Compound & System & Theory & Remark & Ground-state IAO charge of O [e] \\
\hline
(111)Si/SiO2 structure (model no. 2) & O atom (bonded to 2 Si at 1.60 to 1.61 Å with an angle of 162°; 4.4 Å from the defect's centre; 1.8 Å into the amorphous SiO2 from the interface) at a Si dangling bond (backed by three Si, a centre of the Pb family) (charge +1; 1.5 Å into the Si from the interface) in a stack & HSE06 & one small model of the interface & -0.91 \\